Simulation summary

Q: What does HSE give for Co on Ge's site in rutile GeO2 [P42/mnm] (charge -2, spin 3/2, about D2h symmetry, nucleus: Ge with 6 O at 1.81 to 1.93 Å, 3.43 Å from the atom with the most spin, mean of 4 alike)?
A: The quadrupole coupling eQVzz/h of ⁷³Ge is 34.1 MHz, the field-gradient asymmetry η is 0.55, the net spin on the atom (in its Voronoi cell) is 0.002 electrons, the net s spin on the atom (in its PAW sphere) is 0.001 electrons and the net p spin on the atom (in its PAW sphere) is 0.001 electrons.